Relaxed structures from a DFT study of self-trapped holes (a peroxide at charge +2) in amorphous Ga-Zn oxide (Ga:Zn = 1:5)

They can include metastable forms and reference structures, such as a clean host or a free molecule. Learned potentials proposed many of the starting structures, and made any amorphous part.

A periodic cell (Ga12O78Zn60, charge +1, net moment 1 μB), relaxed in HSE06:
150
Lattice="12.2873 0 0 0 12.2873 0 0 0 12.2873" pbc="T T T"
Zn 11.49 5.859 -0.001
O 7.347 8.617 0.081
O 1.076 6.367 0.216
Zn 11.262 0.55 0.354
Zn 8.47 0.914 0.397
O 9.852 6.913 0.357
O 5.091 10.812 0.413
Zn 2.17 11.951 0.62
Zn 3.835 9.535 0.698
O 2.228 3.284 0.768
O 3.62 0.976 0.914
O 4.061 6.006 0.938
O 9.972 1.94 0.981
Zn 8.52 5.448 1.015
O 11.501 4.278 1.108
Zn 2.251 5.126 1.172
O 12.284 8.802 1.154
Zn 9.249 10.428 1.337
Zn 5.436 4.663 1.455
O 7.742 11.722 1.486
Zn 1.472 7.578 1.643
O 6.888 5.972 1.836
O 10.724 11.61 1.752
Zn 4.897 12.098 1.761
Zn 10.669 7.822 1.862
Zn 7.374 8.007 1.95
O 3.054 8.515 2.026
Zn 2.949 2.257 2.248
O 9.665 4.667 2.271
Zn 12.048 10.327 2.337
O 1.432 11.346 2.425
Zn 10.677 2.987 2.514
Zn 4.436 7.141 2.499
O 9.089 8.867 2.498
O 5.752 8.511 2.741
O 4.385 3.538 2.834
O 1.965 5.955 3.016
O 5.771 0.838 3.222
Zn 2.484 9.908 3.274
Ga 7.379 12.146 3.286
O 4.141 10.932 3.435
Zn 10.383 12.227 3.611
O 11.69 1.493 3.691
O 11.081 7.199 3.685
Zn 0.993 0.34 3.803
O 7.024 3.62 3.764
Zn 6.839 5.58 3.81
O 2.702 1.35 3.944
Ga 5.583 2.582 3.885
Zn 9.939 5.582 3.936
O 8.707 0.844 4.019
Zn 3.369 4.954 3.969
Ga 5.37 9.674 4.033
O 4.939 6.088 4.181
Zn 0.667 6.873 4.181
O 11.195 10.422 4.163
Zn 9.96 8.827 4.278
O 6.925 10.659 4.315
O 1.448 8.774 4.483
Zn 8.47 2.783 4.621
O 10.236 3.641 4.553
O 8.344 6.391 4.637
Zn 4.157 0.167 4.668
Ga 11.23 2.354 5.317
Zn 1.994 2.321 5.397
O 4.598 8.837 5.513
Zn 0.409 10.12 5.493
O 5.189 2.004 5.646
O 3.018 4.022 5.647
O 1.006 12.138 5.81
O 0.454 6.043 5.882
Zn 4.936 6.883 5.942
Zn 2.611 8.386 6.002
Zn 7.649 10.221 6.025
O 9.11 8.868 6.092
O 0.401 2.767 6.228
O 10.428 0.938 6.32
Zn 8.152 6.91 6.437
O 4.362 11.627 6.454
O 8.282 2.817 6.594
Zn 11.184 6.247 6.744
Ga 4.124 3.009 6.784
Zn 1.891 5.228 6.826
O 7.589 11.994 6.926
Ga 11.873 0.036 7.027
Zn 5.805 0.536 7.026
O 3.172 6.788 6.969
Ga 8.747 1.119 7.149
O 1.878 9.765 7.132
O 11.556 10.528 7.096
O 6.386 6.63 7.209
Zn 4.79 9.865 7.217
Zn 2.509 11.674 7.188
O 2.872 1.732 7.375
O 9.508 5.802 7.498
Ga 10.206 9.374 7.482
O 6.695 9.431 7.596
Ga 8.952 3.987 7.893
O 11.324 7.969 7.92
Zn 1.066 2.393 8.03
O 4.53 4.01 8.196
Zn 5.993 5.143 8.423
O 10.52 3.31 8.465
O 1.341 4.268 8.485
Zn 0.568 9.251 8.498
O 12.27 0.853 8.634
Zn 7.595 10.634 8.729
Zn 3.214 7.394 8.821
Zn 6.134 7.942 8.803
O 5.605 1.041 8.879
O 9.465 10.238 8.89
O 8.667 1.218 8.968
O 4.377 8.974 8.951
O 7.582 4.243 9.118
Zn 3.709 1.095 9.244
O 2.617 11.744 9.21
Zn 10.425 6.879 9.251
Zn 11.883 4.266 9.418
Zn 3.049 4.13 9.475
Zn 10.543 1.668 9.654
Ga 7.114 0.78 9.921
O 1.675 8.377 9.882
O 8.783 7.475 9.955
Zn 3.083 10.006 10.007
O 6.034 6.435 10.061
O 12.118 10.378 10.142
Zn 0.882 12.092 10.089
O 3.136 5.938 10.157
Zn 7.913 5.811 10.302
O 11.744 5.989 10.292
O 2.857 2.423 10.412
Ga 10.313 10.822 10.417
O 7.219 11.302 10.421
Zn 1.346 6.584 10.606
O 11.727 2.915 10.848
O 10.168 0.238 11.022
Zn 7.05 3.465 11.074
Zn 4.69 5.89 11.37
O 7.156 1.638 11.518
Zn 1.15 2.483 11.639
O 8.63 4.496 11.623
Ga 8.942 8.203 11.621
Zn 0.651 9.368 11.63
O 9.854 9.763 11.84
O 0.773 0.555 11.905
O 5.335 3.937 11.887
O 2.391 10.257 11.859
Zn 3.965 2.558 12.03
Zn 10.256 3.434 12.044
Zn 6.783 10.427 12.051

A periodic cell (Ga12O78Zn60), relaxed in r2SCAN:
150
Lattice="12.2873 0 0 0 12.2873 0 0 0 12.2873" pbc="T T T"
O 7.396 8.578 0.067
Zn 11.165 0.493 0.323
Zn 8.394 0.825 0.307
O 1.019 6.401 0.263
O 5.093 10.808 0.365
O 9.85 6.749 0.488
Zn 2.08 12.057 0.648
Zn 3.767 9.616 0.732
O 9.866 1.904 0.834
O 2.219 3.339 0.76
O 11.669 3.956 0.765
O 3.587 1 0.912
O 4.037 6.07 0.95
Zn 2.246 5.183 1.176
Zn 8.576 5.214 1.245
O 0.002 8.845 1.191
Zn 9.199 10.399 1.32
Zn 5.404 4.703 1.462
O 7.698 11.705 1.485
Zn 4.91 12.127 1.697
O 6.895 5.955 1.838
Zn 1.402 7.571 1.759
Zn 10.693 7.846 1.844
O 10.649 11.623 1.766
Zn 7.379 7.953 1.945
O 2.995 8.568 2.048
Zn 2.946 2.305 2.236
Zn 10.777 2.972 2.239
Zn 11.986 10.353 2.367
O 1.359 11.406 2.448
Zn 4.402 7.224 2.496
O 9.077 8.85 2.485
O 9.43 4.276 2.662
O 5.76 8.563 2.712
O 4.349 3.593 2.84
O 1.876 5.981 3.062
O 5.753 0.902 3.159
Zn 2.418 9.959 3.305
Ga 7.369 12.229 3.275
O 4.107 10.968 3.4
O 11.598 1.65 3.617
Zn 10.313 12.274 3.618
O 11.059 7.194 3.658
Zn 0.917 0.425 3.799
Zn 6.762 5.695 3.839
O 2.658 1.391 3.914
Ga 5.551 2.622 3.895
O 6.909 3.756 3.916
Zn 9.883 5.642 3.941
O 8.682 0.991 3.981
Zn 3.32 5.002 3.974
Ga 5.36 9.725 4.015
O 4.857 6.181 4.17
O 11.111 10.457 4.162
Zn 0.572 6.827 4.341
Zn 9.897 8.795 4.284
O 6.903 10.739 4.321
Zn 8.568 3.058 4.455
O 1.384 8.788 4.515
Zn 4.098 0.196 4.643
O 8.286 6.574 4.56
O 10.276 3.977 5.106
Ga 11.194 2.426 5.291
Zn 1.998 2.371 5.382
O 4.566 8.883 5.494
Zn 0.332 10.136 5.494
O 5.118 1.97 5.617
O 3.013 4.062 5.661
O 0.978 12.14 5.745
Zn 4.903 6.935 5.949
O 0.32 5.909 5.982
Zn 2.577 8.459 6.026
Zn 7.658 10.237 6.013
O 9.098 8.897 6.107
O 10.397 0.967 6.228
O 0.395 2.661 6.243
Zn 8.167 6.961 6.417
O 4.329 11.634 6.423
O 8.157 2.847 6.52
Zn 11.091 5.041 6.639
Ga 4.114 3.014 6.79
Zn 5.803 0.521 6.949
Zn 1.886 5.295 6.856
O 7.59 12.002 6.909
Ga 11.857 0.098 6.974
Ga 8.705 1.169 7.024
O 3.137 6.856 6.992
O 11.502 10.604 7.06
O 6.359 6.644 7.191
O 1.875 9.829 7.186
Zn 4.741 9.894 7.222
Zn 2.487 11.736 7.194
O 2.862 1.71 7.344
O 9.374 5.823 7.474
Ga 10.238 9.359 7.496
O 6.653 9.437 7.568
Ga 8.823 3.997 7.843
O 10.614 3.593 8.039
Zn 1.106 2.386 8.081
O 11.401 8.094 8.058
O 4.514 4.037 8.192
Zn 5.985 5.162 8.414
O 1.349 4.267 8.473
O 12.237 0.864 8.618
Zn 0.579 9.291 8.564
O 5.646 1.045 8.797
Zn 6.093 7.944 8.781
Zn 7.567 10.562 8.75
O 8.719 1.327 8.878
Zn 3.178 7.438 8.863
O 9.435 10.213 8.899
Zn 10.438 6.768 9.012
O 4.356 9.016 8.971
Zn 3.773 1.108 9.238
O 7.536 4.204 9.166
O 2.612 11.797 9.232
Zn 11.868 4.271 9.36
Zn 3.036 4.147 9.508
Zn 10.52 1.481 9.62
Ga 7.157 0.794 9.837
O 8.869 7.368 9.988
O 1.694 8.425 9.982
Zn 3.068 10.067 10.044
O 6.008 6.448 10.056
Zn 0.908 12.212 10.148
O 3.085 5.963 10.174
O 12.156 10.466 10.192
O 2.869 2.411 10.313
Zn 7.891 5.789 10.344
O 11.713 5.959 10.288
Ga 10.315 10.706 10.434
O 7.216 11.319 10.407
O 11.503 2.83 10.615
Zn 1.273 6.61 10.629
O 10.04 0.118 11.027
Zn 6.923 3.47 11.1
O 7.115 1.633 11.443
Zn 4.655 5.922 11.372
O 8.499 4.482 11.723
Ga 9.009 8.057 11.663
Zn 0.654 9.39 11.668
Zn 10.09 3.384 11.858
O 5.232 3.96 11.902
O 9.93 9.633 11.881
O 2.346 10.379 11.892
O 0.683 0.72 11.954
Zn 3.815 2.576 11.971
Zn 0.66 2.74 12.028
Zn 6.774 10.353 12.005
Zn 11.48 5.719 12.285

A periodic cell (Ga12O78Zn60, charge +1, net moment 1 μB), relaxed in HSE06:
150
Lattice="12.2873 0 0 0 12.2873 0 0 0 12.2873" pbc="T T T"
Zn 11.476 5.453 0.109
Zn 11.075 0.548 0.312
O 9.884 6.901 0.292
Zn 8.068 1.125 0.395
O 1.012 6.165 0.383
O 5.181 10.727 0.361
O 9.745 2.032 0.737
Zn 2.075 12.012 0.65
Zn 3.811 9.645 0.821
O 3.543 1.036 0.941
O 4.159 5.905 0.981
O 12.242 8.91 1.049
Zn 8.761 5.366 1.055
O 1.978 3.251 1.234
Zn 5.314 0.068 1.325
Zn 2.392 5.149 1.306
Zn 5.611 4.627 1.425
Zn 9.063 10.531 1.367
Zn 1.359 7.649 1.5
O 7.64 11.903 1.64
Zn 10.645 7.92 1.721
O 10.497 4.776 1.767
O 10.57 11.693 1.785
O 7.114 5.862 1.879
Zn 7.308 7.942 1.878
O 2.954 8.486 1.977
Zn 10.577 2.887 2.285
Zn 11.963 10.43 2.259
Zn 3.127 2.175 2.413
O 9.015 8.863 2.449
O 1.385 11.349 2.418
Zn 4.236 7.072 2.593
O 5.691 8.325 2.76
O 4.515 3.496 2.887
O 2.188 5.991 3.116
O 5.689 0.789 3.338
O 11.811 1.565 3.333
Zn 2.386 9.879 3.281
O 4.084 10.756 3.429
O 11.161 7.269 3.541
Ga 7.284 12.08 3.463
Zn 10.266 5.56 3.631
Zn 10.401 12.251 3.742
Zn 1.015 0.318 3.849
O 7.127 3.576 3.775
Zn 6.837 5.574 3.807
Ga 5.7 2.539 4.023
Ga 5.306 9.538 4.019
O 2.766 1.279 4.051
Zn 3.494 4.861 4.063
O 11.196 10.403 4.111
O 10.306 3.651 4.204
Zn 0.765 6.944 4.157
Zn 9.977 8.864 4.21
O 5.017 6.058 4.283
O 6.879 10.481 4.308
O 8.616 0.577 4.394
O 1.446 8.789 4.563
Zn 4.145 12.259 4.615
O 8.555 5.822 4.749
Ga 11.433 2.438 4.955
Zn 8.534 3.76 5.028
Zn 2.067 2.229 5.517
Zn 0.383 10.193 5.52
O 4.598 8.828 5.602
O 10.673 0.938 5.717
O 3.041 4.025 5.719
O 5.338 2.175 5.834
O 0.49 6.054 5.819
O 0.949 12.151 5.815
Zn 4.943 6.908 6.022
O 9.072 8.732 6.039
O 0.421 2.987 6.061
Zn 2.609 8.4 6.093
Zn 7.508 10.101 6.051
Ga 8.817 0.935 6.338
Zn 8.29 6.779 6.418
O 4.242 11.68 6.502
O 8.632 2.806 6.69
Zn 1.889 5.24 6.828
Zn 11.286 6.236 6.793
O 7.378 12.08 6.806
Ga 4.153 3.099 6.887
O 11.441 10.498 7.038
Zn 5.658 0.607 7.146
O 3.183 6.789 7.073
Ga 11.462 0.051 7.153
O 6.503 6.703 7.177
O 1.819 9.739 7.207
Zn 2.336 11.675 7.205
Zn 4.778 9.954 7.283
O 2.847 1.854 7.439
Ga 10.155 9.292 7.461
O 9.656 5.644 7.567
O 6.695 9.605 7.715
O 9.65 0.266 7.917
Zn 0.921 2.448 7.889
O 11.317 7.918 7.924
Ga 9.017 3.934 8.112
O 4.49 4.099 8.32
Zn 5.936 5.281 8.387
O 0.032 0.916 8.528
O 1.244 4.257 8.522
Zn 0.539 9.192 8.54
Zn 7.837 11.07 8.523
Zn 6.236 8.08 8.812
Zn 3.235 7.421 8.941
O 5.35 1.05 9.049
O 4.355 9.032 9.008
O 9.366 9.936 8.961
O 7.495 4.317 9.055
O 2.447 11.773 9.242
Zn 3.419 1.151 9.28
O 10.25 3.255 9.311
Zn 10.416 6.846 9.297
Zn 9.754 1.324 9.489
Zn 2.964 4.163 9.541
Zn 11.961 4.224 9.68
O 8.739 7.416 9.924
O 5.946 6.537 10.011
O 1.664 8.375 9.997
Zn 3.062 10.091 10.03
O 12.078 10.319 10.102
Zn 0.64 12.166 10.071
O 3.061 5.951 10.271
O 7.135 11.248 10.314
Ga 6.503 0.647 10.4
Zn 7.769 5.847 10.373
O 11.733 6.035 10.357
Ga 10.268 10.664 10.384
O 8.032 1.733 10.558
O 2.861 2.524 10.637
Zn 1.273 6.598 10.748
Zn 7.039 3.394 10.835
O 10.338 0.116 10.85
Zn 4.694 5.871 11.362
Zn 9.953 3.247 11.462
O 11.908 3.583 11.562
O 8.482 4.52 11.631
Ga 8.921 8.137 11.593
Zn 0.712 9.427 11.574
Zn 6.627 10.062 11.688
Zn 1.202 2.493 11.794
O 5.454 3.97 11.82
O 0.657 0.63 11.925
Zn 4.366 2.329 11.91
O 9.643 9.792 11.876
O 2.408 10.356 11.898
O 6.06 1.221 12.133
O 7.237 8.381 12.259

A periodic cell (Ga12O78Zn60, charge +1, net moment 1 μB), relaxed in r2SCAN:
150
Lattice="12.2873 0 0 0 12.2873 0 0 0 12.2873" pbc="T T T"
O 5.996 1.222 0.001
Zn 11.349 5.362 0.075
Zn 11.001 0.61 0.221
O 9.828 6.878 0.274
O 0.881 6.134 0.371
Zn 7.969 1.218 0.549
Zn 2.028 11.968 0.704
O 9.711 2.026 0.81
O 5.307 10.552 0.771
O 2.35 3.26 0.859
Zn 3.758 9.63 0.903
Zn 8.66 5.3 1.04
O 4.074 5.944 1.031
O 12.225 8.852 1.043
O 3.493 0.866 1.072
Zn 2.275 5.078 1.267
Zn 9.022 10.505 1.32
Zn 5.225 0.053 1.417
Zn 5.451 4.569 1.47
Zn 1.349 7.572 1.506
O 10.583 11.622 1.624
Zn 10.61 7.897 1.694
O 7.729 11.919 1.749
O 10.397 4.753 1.775
O 7.017 5.789 1.876
Zn 7.245 7.868 1.873
O 2.91 8.438 2.067
Zn 11.937 10.387 2.215
Zn 2.906 2.23 2.403
Zn 10.674 2.895 2.355
O 8.967 8.842 2.409
O 1.346 11.277 2.474
Zn 4.188 7.011 2.686
O 4.477 3.429 2.929
O 5.748 8.136 2.989
O 2.058 6.031 3.115
O 11.669 1.508 3.312
O 5.73 0.746 3.445
Zn 2.337 9.831 3.352
Zn 10.408 0.036 3.493
Zn 10.067 5.682 3.529
O 4.047 10.658 3.542
Ga 7.325 12.058 3.535
O 1.266 3.702 3.617
O 11.089 7.325 3.578
Zn 0.933 0.448 3.705
O 7.144 3.537 3.819
Zn 6.68 5.519 3.809
O 2.752 1.203 4.048
Zn 3.215 4.65 4.048
Ga 5.677 2.528 4.061
Ga 5.328 9.489 4.09
O 11.117 10.457 4.079
Zn 0.642 6.895 4.16
Zn 9.87 8.927 4.176
O 10.462 3.905 4.316
O 4.804 5.88 4.312
O 6.883 10.483 4.409
O 8.745 0.528 4.478
O 1.359 8.69 4.632
Zn 4.158 12.243 4.611
O 8.421 5.885 4.7
Ga 12.178 3.756 4.895
Zn 8.624 3.817 4.982
Zn 0.313 10.146 5.413
Zn 2.001 2.094 5.529
O 0.286 5.547 5.683
O 4.591 8.745 5.662
O 0.955 12.1 5.734
O 2.932 3.93 5.84
O 5.335 2.13 5.888
Zn 4.868 6.797 6.003
O 9.057 8.765 6.04
Zn 2.628 8.434 6.1
Zn 7.526 10.114 6.146
O 0.231 2.519 6.191
Ga 8.677 1.008 6.287
Zn 8.201 6.775 6.408
O 4.336 11.636 6.512
O 8.472 2.834 6.632
Zn 11.218 6.239 6.758
Ga 11.864 0.09 6.946
Ga 4.108 3.004 6.935
Zn 1.907 5.223 6.932
O 7.475 12.078 7.022
O 3.058 6.777 7.079
O 11.575 10.489 7.06
Zn 5.689 0.586 7.218
O 10.172 0.67 7.231
O 6.419 6.656 7.186
O 1.939 9.786 7.248
Zn 2.476 11.688 7.248
Zn 4.73 9.885 7.321
Ga 10.189 9.353 7.408
O 2.84 1.677 7.457
O 9.567 5.643 7.534
O 11.308 7.897 7.83
O 6.655 9.536 7.758
Zn 1.033 2.448 8.009
Ga 8.931 3.907 8.08
O 4.399 4.059 8.351
Zn 5.865 5.217 8.4
O 1.212 4.277 8.548
Zn 0.562 9.266 8.507
O 0.127 0.853 8.589
Zn 7.619 10.925 8.721
Zn 6.19 7.995 8.846
O 9.396 10.157 8.84
Zn 3.183 7.368 8.966
O 4.342 8.949 9.04
O 5.409 1.024 9.108
Zn 10.43 1.278 9.101
O 7.438 4.291 9.058
O 10.24 3.214 9.182
Zn 10.349 6.843 9.239
O 2.525 11.702 9.3
Zn 3.498 1.088 9.378
Zn 2.943 4.126 9.661
Zn 11.889 4.212 9.678
O 8.672 7.469 9.852
O 5.894 6.473 10.038
O 1.611 8.349 9.971
Zn 3.067 9.999 10.072
O 12.081 10.313 10.123
Zn 0.773 12.11 10.152
Zn 7.751 5.842 10.342
O 2.998 5.936 10.308
O 11.651 6.03 10.313
Ga 10.275 10.713 10.366
Ga 6.515 0.729 10.55
O 7.049 11.268 10.481
O 2.756 2.428 10.556
O 10.316 0.211 10.67
O 8.005 1.844 10.736
Zn 1.187 6.576 10.755
Zn 6.901 3.434 10.919
Zn 9.743 3.029 11.333
Zn 4.638 5.878 11.431
O 11.745 3.503 11.516
O 8.454 4.533 11.586
Ga 8.879 8.116 11.567
Zn 0.69 9.359 11.579
O 5.302 3.954 11.845
O 9.573 9.805 11.798
Zn 6.591 10.049 11.825
Zn 1.116 2.519 11.852
O 2.408 10.286 11.933
O 0.622 0.602 11.953
Zn 4.051 2.401 12.138
O 7.197 8.316 12.264

A periodic cell (Ga12O78Zn60, charge +1, net moment 1 μB), relaxed in HSE06:
150
Lattice="12.2873 0 0 0 12.2873 0 0 0 12.2873" pbc="T T T"
O 6.335 1.239 0.021
O 7.231 8.345 0.004
Zn 11.355 5.352 0.086
Zn 11.034 0.584 0.229
O 9.838 6.857 0.292
O 0.888 6.131 0.384
O 5.269 10.642 0.636
Zn 2.096 12.002 0.669
Zn 8.09 1.156 0.791
O 9.753 2.021 0.808
O 2.294 3.255 0.887
Zn 3.788 9.652 0.907
O 3.588 0.93 0.96
Zn 8.675 5.272 1.034
O 4.081 5.909 1.023
O 12.229 8.855 1.05
Zn 5.321 0.128 1.31
Zn 2.259 5.077 1.328
Zn 5.486 4.569 1.434
Zn 9.069 10.446 1.355
Zn 1.372 7.594 1.467
O 10.59 11.618 1.639
Zn 10.641 7.857 1.714
O 10.395 4.749 1.808
O 7.033 5.783 1.875
Zn 7.262 7.859 1.891
O 7.761 11.823 1.854
O 2.925 8.448 2.034
Zn 11.964 10.399 2.215
Zn 2.984 2.202 2.379
Zn 10.727 2.912 2.386
O 9 8.795 2.44
O 1.38 11.291 2.431
Zn 4.193 7.011 2.652
O 4.495 3.433 2.929
O 5.718 8.188 2.929
O 2.116 5.968 3.152
O 11.649 1.477 3.338
Zn 2.333 9.821 3.331
O 5.74 0.742 3.443
Zn 10.388 0.004 3.522
O 0.897 3.548 3.518
Zn 10.066 5.655 3.568
O 11.118 7.282 3.597
O 4.034 10.654 3.555
Ga 7.302 12.02 3.607
Zn 0.934 0.438 3.667
O 7.141 3.519 3.805
Zn 6.716 5.509 3.802
O 2.74 1.209 4.026
Ga 5.684 2.513 4.059
Zn 3.354 4.708 4.061
Zn 0.684 6.844 4.141
Ga 5.304 9.48 4.094
O 11.152 10.446 4.08
Zn 9.924 8.9 4.192
O 4.884 5.921 4.334
O 10.379 3.869 4.363
O 8.729 0.501 4.519
O 6.845 10.458 4.46
O 1.356 8.681 4.612
Zn 4.148 12.244 4.608
O 8.417 5.885 4.729
Ga 12.057 3.713 5.005
Zn 8.565 3.81 5.024
Zn 0.34 10.153 5.445
Zn 1.936 2.002 5.548
O 2.846 3.889 5.741
O 0.244 5.5 5.683
O 4.572 8.755 5.667
O 0.959 12.131 5.757
O 5.312 2.14 5.878
Zn 4.869 6.824 6.025
O 9.078 8.775 6.049
Zn 2.614 8.434 6.087
O 0.182 2.462 6.239
Zn 7.534 10.086 6.169
Ga 8.653 1.006 6.319
Zn 8.197 6.763 6.44
O 4.322 11.659 6.529
O 8.43 2.826 6.666
Zn 11.213 6.265 6.76
Ga 4.052 3.02 6.866
Zn 1.892 5.208 6.889
Ga 11.849 0.13 6.961
O 7.446 12.082 7.034
O 3.03 6.771 7.06
O 11.563 10.525 7.052
O 6.41 6.683 7.203
O 1.894 9.78 7.223
Zn 5.668 0.607 7.269
O 10.144 0.664 7.252
Zn 4.739 9.903 7.314
Zn 2.463 11.674 7.263
Ga 10.205 9.373 7.409
O 2.83 1.704 7.459
O 9.57 5.649 7.538
O 11.313 7.912 7.828
O 6.646 9.539 7.776
Zn 1.022 2.441 8.047
Ga 8.915 3.907 8.099
O 4.35 4.117 8.243
Zn 5.843 5.233 8.404
O 1.179 4.292 8.513
Zn 0.555 9.271 8.525
O 0.092 0.863 8.611
Zn 7.636 10.918 8.71
O 9.409 10.142 8.848
Zn 3.148 7.384 8.95
Zn 6.155 7.998 8.853
O 7.431 4.365 9.038
O 4.317 8.958 9.024
Zn 10.338 1.288 9.122
O 10.271 3.241 9.133
O 5.421 0.993 9.183
Zn 10.347 6.855 9.235
O 2.516 11.717 9.298
Zn 3.51 1.094 9.393
Zn 2.914 4.157 9.576
Zn 11.866 4.245 9.672
O 8.685 7.457 9.893
O 1.607 8.358 9.984
O 5.874 6.481 10.053
Zn 3.067 10.018 10.078
O 12.074 10.32 10.129
Zn 0.749 12.12 10.146
O 2.986 5.941 10.288
O 11.656 6.055 10.312
O 8.085 1.928 10.355
Zn 7.733 5.85 10.36
Ga 10.267 10.709 10.377
Ga 6.686 0.745 10.529
O 2.692 2.472 10.501
O 7.166 11.274 10.49
O 10.326 0.201 10.692
Zn 1.187 6.58 10.765
Zn 6.904 3.395 10.87
Zn 9.692 2.996 11.302
Zn 4.609 5.868 11.419
O 11.702 3.519 11.508
O 8.41 4.505 11.596
Ga 8.903 8.107 11.595
Zn 0.694 9.392 11.587
Zn 1.062 2.543 11.847
O 5.296 3.916 11.818
O 9.613 9.783 11.817
Zn 6.627 10.065 11.818
O 2.416 10.301 11.931
O 0.649 0.615 11.957
Zn 3.916 2.539 12.09

A periodic cell (Ga12O78Zn60), relaxed in r2SCAN:
150
Lattice="12.2873 0 0 0 12.2873 0 0 0 12.2873" pbc="T T T"
O 6.322 1.236 0.04
O 7.246 8.352 -0.001
Zn 11.354 5.344 0.051
Zn 11.034 0.58 0.202
O 9.842 6.837 0.283
O 0.87 6.152 0.363
O 5.239 10.751 0.509
Zn 2.085 12.033 0.7
Zn 8.078 1.134 0.792
O 9.738 2.001 0.793
O 2.26 3.302 0.868
Zn 3.811 9.715 0.867
O 3.544 0.98 1.034
Zn 8.679 5.246 1.042
O 4.095 5.927 1.008
O 12.249 8.85 1.055
Zn 2.267 5.12 1.297
Zn 9.08 10.414 1.325
Zn 5.277 0.174 1.369
Zn 5.457 4.553 1.468
Zn 1.393 7.583 1.525
O 10.594 11.597 1.593
Zn 10.663 7.854 1.692
O 10.417 4.716 1.781
O 7.769 11.778 1.832
O 7.036 5.759 1.873
Zn 7.271 7.813 1.881
O 2.958 8.525 1.977
Zn 11.986 10.41 2.194
Zn 10.715 2.868 2.355
O 8.996 8.764 2.415
Zn 2.835 2.294 2.454
O 1.375 11.327 2.463
Zn 4.15 7.029 2.662
O 4.495 3.422 2.918
O 5.735 8.152 2.927
O 2.137 6.193 3.052
O 11.646 1.458 3.304
Zn 2.37 9.859 3.311
O 5.772 0.732 3.422
Zn 10.102 5.656 3.537
O 4.101 10.647 3.518
Zn 10.404 12.283 3.48
O 11.125 7.296 3.589
Ga 7.326 11.996 3.592
Zn 0.968 0.492 3.741
O 1.442 3.525 3.766
O 7.164 3.506 3.806
Zn 6.679 5.484 3.81
Zn 3.169 4.69 4.031
O 11.108 10.429 4.045
O 2.828 1.144 4.057
Ga 5.68 2.511 4.056
Ga 5.338 9.45 4.099
Zn 0.696 6.894 4.15
Zn 9.889 8.88 4.176
O 10.51 3.889 4.325
O 4.821 5.876 4.302
O 8.752 0.498 4.488
O 6.894 10.425 4.454
O 1.387 8.729 4.62
Zn 4.199 12.207 4.627
O 8.434 5.859 4.687
Ga 12.245 3.694 4.848
Zn 8.654 3.786 4.957
Zn 2.084 2.268 5.395
Zn 0.303 10.166 5.359
O 0.332 5.526 5.654
O 4.605 8.733 5.672
O 0.98 12.055 5.709
O 5.385 2.11 5.897
O 3.056 3.998 5.903
Zn 4.858 6.777 5.995
O 9.091 8.75 6.043
Zn 2.631 8.459 6.095
O 0.274 2.454 6.179
Zn 7.542 10.066 6.185
Ga 8.697 0.988 6.293
Zn 8.215 6.739 6.406
O 4.387 11.623 6.522
O 8.498 2.816 6.613
Zn 11.258 6.217 6.72
Ga 11.915 0.127 6.924
Zn 1.922 5.241 6.925
Ga 4.167 2.98 6.965
O 7.501 12.057 7.03
O 3.064 6.802 7.091
O 11.648 10.479 7.06
O 10.196 0.624 7.219
O 6.423 6.669 7.176
Zn 2.516 11.747 7.242
Zn 5.716 0.564 7.269
O 2.079 9.804 7.324
Ga 10.253 9.341 7.389
Zn 4.709 9.87 7.352
O 2.901 1.661 7.475
O 9.601 5.643 7.497
O 11.36 7.878 7.8
O 6.656 9.534 7.794
Zn 1.097 2.43 7.97
Ga 8.952 3.898 8.056
O 4.486 3.978 8.426
Zn 5.87 5.236 8.386
O 1.227 4.273 8.52
Zn 0.615 9.316 8.502
O 0.145 0.861 8.585
Zn 7.667 10.911 8.719
O 9.442 10.118 8.823
Zn 6.2 7.992 8.871
O 7.476 4.363 9.007
Zn 3.175 7.41 8.975
Zn 10.42 1.275 9.083
O 10.302 3.221 9.098
O 4.373 8.956 9.098
O 5.458 0.925 9.184
Zn 10.369 6.841 9.195
O 2.556 11.741 9.308
Zn 3.555 1.111 9.422
Zn 2.944 4.148 9.621
Zn 11.903 4.216 9.645
O 8.698 7.445 9.859
O 1.621 8.365 9.985
O 5.913 6.467 10.052
Zn 3.102 10.048 10.089
O 12.107 10.334 10.119
Zn 0.803 12.127 10.147
Zn 7.775 5.821 10.346
O 3.003 5.947 10.292
O 11.664 6.031 10.288
O 8.079 1.947 10.368
Ga 10.293 10.704 10.355
O 2.704 2.459 10.533
O 7.282 11.279 10.52
Ga 6.707 0.73 10.551
O 10.325 0.206 10.661
Zn 1.19 6.592 10.758
Zn 6.882 3.396 10.871
Zn 9.685 2.966 11.266
Zn 4.639 5.876 11.419
O 11.682 3.501 11.486
O 8.42 4.488 11.595
Ga 8.916 8.09 11.569
Zn 0.71 9.381 11.589
Zn 1.057 2.551 11.832
O 5.292 3.917 11.827
O 9.66 9.754 11.796
Zn 6.662 10.081 11.835
O 2.392 10.357 11.92
O 0.644 0.626 11.951
Zn 3.912 2.545 12.147
